Simulation summary

We ran HSE06 on the (11-20) surface plane of sodium thorium fluoride Na₂ThF₆ (P-31m) (11.3 Å thin film) and found that its ionization energy is 9.43 eV.
We ran r2SCAN+SOC on a ScAuSnS₂Se(010) slab (Cmcm) (14.0 Å thin film) and found that its ionization energy is 5.08 eV.
When an Ag₂TeI₄(100) slab (I4/m) (16.0 Å thin film) is calculated with N12-SX, the ionization energy is 6.53 eV.
We ran r²SCAN on the (11-20) surface plane of nickel gold antimonide NiAu₂Sb₆ (P-31m) (6.8 Å thin film) and found that its ionization energy is 4.98 eV.
When a two-dimensional structure of manganese disulfide is calculated with r2SCAN+rVV10, the ionization energy is 5.99 eV.
When a two-dimensional structure of Hf₂PtS₃Se₃ is calculated with PBEsol, the ionization energy is 5.55 eV.
We ran HISS on the (100) surface of In5GaP6 (C2) (6.2 Å film) and found that its ionization energy is 5.83 eV.
When a Cd₂Zn₂S₃Te(11-20) slab (R3m) (4.0 Å thin film) is calculated with r²SCAN, the ionization energy is 6.14 eV.
When a lithium hexafluoroplumbate(11-20) slab (P-31m) (10.1 Å thin film) is calculated with PBEsol, the ionization energy is 7.80 eV.
We ran r²SCAN on the (010) surface plane of mercury indium lead chloride HgIn₂PbCl₄ (C2/m) (6.5 Å thin film) and found that its ionization energy is 5.31 eV.
When the (11-20) surface of AgInSe2 (R3m) (8.6 Å film) is calculated with vdW-DF-C09, the ionization energy is 5.42 eV.
We ran r²SCAN on the (010) surface plane of calcium zinc arsenide CaZnAs (C2/m) (8.4 Å thin film) and found that its ionization energy is 3.38 eV.
When the (0001) surface plane of aluminum phosphide AlP₃ (R-3m) (9.1 Å thin film) is calculated with PBEsol, the ionization energy is 5.62 eV.
When a two-dimensional structure of CaOBr (C2/m) (3-layer stack) is calculated with r²SCAN, the ionization energy is 7.81 eV.
When the (11-20) surface plane of thallium manganese vanadium chloride TlMnVCl₆ (P312) (6.3 Å thin film) is calculated with PBEsol, the ionization energy is 5.55 eV.
When a (001) thin film of rubidium sodium magnesium oxide RbNaMgO₂ (thickness t ≈ 9 Å (ordered-cell indices), Tl substitution at the outermost Rb sites) is calculated with HSE06, the ionization energy is 4.76 eV.
We ran optPBE-vdW on the (10-10) surface plane of scandium zinc oxide Sc₂Zn₂O₅ (P-3m1) (5.5 Å thin film) and found that its ionization energy is 6.53 eV.
When the (010) surface plane of calcium tin selenide CaSn₂Se₃ (C2/m) (12.7 Å thin film) is calculated with PBEsol, the ionization energy is 4.83 eV.
When a two-dimensional structure of hafnium platinum sulfide HfPt₃S₈ (C2/m) (2-layer stack) is calculated with LDA, the ionization energy is 6.30 eV.
When the (001) surface plane of calcium magnesium sulfide CaMgS₂ (Cmcm) (10.9 Å thin film) is calculated with SG4, the ionization energy is 5.02 eV.
We ran HSE06 on the (11-20) surface of KZnP (P63/mmc) (8.1 Å film) and found that its ionization energy is 4.18 eV.
When a silver cadmium iodide(101) slab (I-42m) (22.7 Å thin film) is calculated with HSE06, the ionization energy is 6.78 eV.
We ran PBEsol on the (010) surface of SrSnS2 (Cm) (8.8 Å film) and found that its ionization energy is 3.67 eV.
We ran HSE06 on the (11-20) surface of KCaSbI6 (P312) (15.7 Å film) and found that its ionization energy is 6.80 eV.